Simulation summary

Q: What does r²SCAN give for a (001) slab of orthorhombic MoW$_2$Si$_6$ (space group C222, no. 21) (thickness t = 6.6 Å)?
A: The work function is 4.3 eV.

Task: estimate the r2SCAN+rVV10 result for a (100) slab of monoclinic Mo$_3$Nb$_2$ (space group C2/m, no. 12) (thickness t = 19.4 Å).
Answer: density of states within about 0.2 eV of the Fermi level 0.608 states/eV per atom

Task: estimate the r²SCAN result for the (010) surface of VSn2 (space group Fddd) (4.7 Å film).
Answer: computed band gap 0.0 eV

Q: What does GGA-PBEsol give for a (100) slab of orthorhombic NiSi (nickel monosilicide) (space group Pmmn, no. 59) (thickness t = 17.7 Å)?
A: The density of states within about 0.2 eV of the Fermi level is 0.304 states/eV per atom.

Q: What does GGA-PBEsol give for a neutral Fe$_\text{Co}$ center in cubic GaCoFeMn (space group F-43m, no. 216) (cell size N$_{atoms}$ = 32) (remark: doubtful)?
A: The mean outward shift of the defect site's first shell of neighbours is 0.012 Å and the largest shift of a host atom is 0.014 Å.

Task: estimate the r²SCAN result for a neutral V$_\text{Zr}$ center in orthorhombic Ta$_2$ZrC$_3$ (space group Immm, no. 71) (30-atom supercell, referenced to the pure elements).
Answer: formation energy 5.3 eV

Task: estimate the GGA-PBEsol result for a F$_\text{C}$ center in a sheet of C (carbon) (1/32 substitution).
Answer: computed widest gap near the Fermi level 0.243 eV and computed gap between filled and empty levels 0.000 eV

Task: estimate the r²SCAN result for a (11-20) slab of hexagonal WZrC$_2$ (space group P-6m2, no. 187) (thickness t = 7.6 Å).
Answer: work function 3.4 eV

Q: What does r²SCAN give for tetragonal ThAsTe (space group P4/nmm, no. 129)?
A: The lattice constant a is 4.329 Å, the lattice constant c is 8.859 Å, the density is 8.693 g/cm³, the mean distance to the nearest neighbour is 3.118 Å and the mean distance from As to its 8 nearest neighbours is 3.051 Å.

Q: What does PET-MAD-S 1.6 (machine-learned potential) give for orthorhombic MoNbS$_4$ (space group Pmn2$_1$, no. 31)?
A: The shear modulus (Hill average) is 67.66 GPa, the Young's modulus (Hill average) is 160.9 GPa, the highest zone-centre vibration of the computed cell is 466.9 cm⁻¹, the Poisson's ratio (Hill average) is 0.189, the longitudinal speed of sound in a polycrystal is 6.141 km/s and the transverse speed of sound in a polycrystal is 3.803 km/s.

Q: What does HSE give for a neutral V$_\text{Te}$ center (next to 3 Ge and 3 Sc) in trigonal Sc$_2$Ge$_2$Te$_5$ (space group P-3m1, no. 164) (cell size N$_{atoms}$ = 36)?
A: The computed widest gap near the Fermi level is 0.646 eV and the computed gap between filled and empty levels is 0.646 eV.

Q: What does GGA-PBE give for a neutral V$_\text{Ag}$ center (site 1 of 2) in trigonal AgLi (space group P3m1, no. 156) (supercell of 36 atoms, under silver-rich conditions)?
A: The formation energy is 0.9 eV.

Task: estimate the MS2 result for rhombohedral GeSi$_2$N$_4$ (space group R3m, no. 160).
Answer: computed widest gap near the Fermi level 2.988 eV and computed gap between filled and empty levels 2.988 eV

Q: What does PET-OMAD-S (machine-learned potential) give for cubic KCs (space group Pm-3m, no. 221)?
A: The energy of mixing from Cs and K in the Im-3m structure is 1.016 meV/atom.

Q: What does r²SCAN give for a (100) thin film of NiCoFe (film thickness ca. 12 Å, {0001} surface in the underlying hexagonal setting, Pt substitution at the outermost Co positions)?
A: The magnetic moment is 1.5 μB/atom.

Q: What does GGA-PBEsol give for CsCl-type TiFe?
A: The bulk modulus is 211 GPa.